{"compound": "Co", "space_group": "Fm-3m", "system": "H-O interstitial pair, 108-site supercell, 2.52 Å apart, sharing 2 host neighbours, H beside 6 Co, O beside 6 Co", "method": "DFT-r2SCAN", "H magnetic moment [μ_B]": 0.01, "O magnetic moment [μ_B]": 0.18}
{"compound": "gas-phase HCl activation by RhCl(PF3) through oxidative addition to yield RhHCl2(PF3)", "method": "ωB97M-V//ωB97X-D3(BJ)", "remark": "this method missed its lab check on transition metals' reaction enthalpies", "ΔG of reaction at 300 °C and 1 bar [kJ mol⁻¹]": -19.3, "ΔG of reaction at 400 °C and 1 bar [kJ mol⁻¹]": -4.2}